DFT results

Q: What does LAK on r²SCAN geometries give for an In atom (bonded to 6 O; 3.73 Å from the defect) at an O vacancy (charge +2; the missing O was bonded to 1 Ga and 2 Zn; nearest metals Zn at 2.0 Å, Zn at 2.0 Å, Ga at 2.6 Å, Ga at 2.9 Å and In at 3.7 Å) in amorphous InGaZnO4 (remark: such values missed their lab check, which had only other elements; a learned potential made the glass; includes a lasting rearrangement of the glass)?
A: The nuclear quadrupole interaction constant C_Q(¹¹⁵In) is -304 MHz.